gas-phase reaction Ru(dmpd)2 + SiH(NH2)3 → RuH(dmpd) + Si(NH2)3(CH(C(CH2)(CH3))2), second reactant: a molecular model of a hydride on nitride; surface modeled: silicon nitride; dmpd: 2,4-dimethylpentadienyl
functional: ωB97X-D3(BJ)
Ru-H distance (new bond in the first product): 1.64 Å
Ru-H Mayer bond order (new bond in the first product): 0.88
Hirshfeld charge on the Ru in the first product: 0.33 e
Si-C distance (new bond in the second product): 1.90 Å
Si-C Mayer bond order (new bond in the second product): 0.94
Hirshfeld charge on the Si in the second product: 0.45 e

gaseous RuH(iPr-amd)(CO)2, name: dicarbonyl(N,N'-diisopropylacetamidinato)hydridoruthenium
functional: ωB97X-D3(BJ)
Ru-H distance (center to ligand): 1.540 Å
shortest Ru-N distance (center to ligand): 2.130 Å
longest Ru-N distance (center to ligand): 2.141 Å
Ru-C distance (center to ligand): 1.868 Å
C-Ru-C angle: 91 degrees
C-Ru-H angle: 85 degrees